Simulation summary

- polar orthorhombic (Pca21) HfO2 with Y on 12.5% of the cation sites and compensating vacancies on 3.12% of the O sites, with the dopants filling adjacent cation planes in turn, normal to the polar phase's c axis, stress-free, Hf28Y4O62 cell, single domain, axis 1 the long one and 3 along the polarization as counted from fluorite: r²SCAN+rVV10 (remark: not checked against measurements; a more distorted form of the stress-free polar phase is lower) piezoelectric constant d33 -1.9 pm/V, piezoelectric constant d31 -1.7 pm/V, piezoelectric constant d32 -1.4 pm/V, piezoelectric constant d15 -0.6 pm/V, piezoelectric constant d24 6.6 pm/V, piezoelectric constant d33,f of a clamped film (along c) -2.90 pm/V